Calculated properties

| compound | system | method | remark | in-plane IR intensity per cell (x + y) [km/mol] |
|---|---|---|---|---|
| amorphous SiO2 with 2.1 OSiMe3/nm² and 2.1 OH/nm² | band of the bend of OH bonded to Si (mixed with the Si-O stretch of OH bonded to Si; motion of the slab's own bonds; one mode per cell), 1.5 nm² supercell | DFT-PBEsol | not checked against measurements; one small patch, and a learned potential made the glass; rough, from few k-points | 290 |